At the TPSS level, orthorhombic RhGeO₄ in Cmmm (+2% uniaxial deformation along [010]) shows an electronic density of states near the Fermi level (within about 0.2 eV) of 0.504 states/eV per atom.